the reaction Al(C2H5)3I* → Al(C2H5)2I* + C2H5* on Al-terminated Al3Ti(110) was studied in harmonic transition-state theory on optB88-vdW//rev-vdW-DF2 (remark: the same calculation in rev-vdW-DF2 missed its lab check on barriers; the saddle is mainly another motion than the bond's breaking), where its 200 °C forward rate constant, log10(k/s⁻¹) equals 9.8, its 300 °C forward rate constant, log10(k/s⁻¹) equals 10.4, its 400 °C forward rate constant, log10(k/s⁻¹) equals 10.8 and its base-10 logarithm of the per-site reverse rate constant in s⁻¹ at 300 °C and unit coverages equals 7.8.